DFT results

AlIn4N3P2 [R3m, no. 160]
functional: HSE06 hybrid DFT
calculated energy band gap: 0.0 eV

Bi2Ge2Se5 [P-3m1, no. 164], ultrathin sheet, number of layers: 2
functional: GW (G0W0@r²SCAN)
calculated energy band gap: 0.7 eV